Simulation summary

[B2GP-PLYP-D3(BJ)//ωB97X-D3(BJ)] gas-phase ion-pair formation e⁻ + GeCl2(OiPr) → GeCl(OiPr)⁺ + Cl⁻ + e⁻ (remark: not checked against measurements): 0 K thermochemical threshold energy = 7.66 eV